Formula, Case, Method, Remark, "d_min(Se–Mo), q = -1 [Å]", "Distance of the Se atom from the lattice site, charge -1 [Å]"
orthorhombic molybdenum trioxide, "Se-on-O substitution, Wyckoff position 4c, coordinated by 1 Mo at an average distance of 1.67 Å", HSE06, this charge state isn't settled, 2.17, 0.29